First-principles data

crystal; space group; case; theory; remark; result
monoclinic Pd₅Co₂Fe; Pm, No. 6; -; DFT-PBEsol; -; "electronic density of states near the Fermi level (within about 0.4 eV) 1.011 states/eV per atom; spin polarisation near the Fermi level -54.92 %; largest local spin magnetic moment μ_spin 2.996 Bohr magnetons"
rhombohedral Al₄CoRu; R-3m, No. 166; point defect Ge_Al (4-fold site), 25% Ge; DFT-PBE; -; electronic density of states near the Fermi level (within about 0.4 eV) 0.522 states/eV per atom
hexagonal AlSrSi; P-6m2, No. 187; -; DFT (LDA); -; electronic density of states near the Fermi level (within about 0.4 eV) 0.403 states/eV per atom
cubic Ni₅Zr; F-43m, No. 216; -; DFT-r2SCAN; doubtful; electronic density of states near the Fermi level (within about 0.4 eV) 0.975 states/eV per atom